{"compound": "tetragonal La₂Pt₂Pd₄B", "space_group": "I4/mmm", "system": "+2% (001) biaxial strain", "method": "GGA-PBEsol", "density of states within about 0.2 eV of the Fermi energy [states/eV per atom]": 0.502, "ΔE vs. the undeformed cell [meV atom⁻¹]": 7.084, "average in-plane stress (tensile positive) [GPa]": 2.896}
{"compound": "hexagonal Zr₃O", "space_group": "P6₃22", "system": "+0.5% (0001) biaxial strain", "method": "GGA-PBEsol", "density of states within about 0.2 eV of the Fermi energy [states/eV per atom]": 0.701, "ΔE vs. the undeformed cell [meV atom⁻¹]": 0.651, "average in-plane stress (tensile positive) [GPa]": 1.254}
{"compound": "rhombohedral Ca₄Se₃", "space_group": "R3̄m", "method": "LDA", "density of states within about 0.2 eV of the Fermi energy [states/eV per atom]": 0.186}
{"compound": "monoclinic ZrWS₃Se", "space_group": "Pm", "method": "rev-vdW-DF2", "density of states within about 0.2 eV of the Fermi energy [states/eV per atom]": 0.524}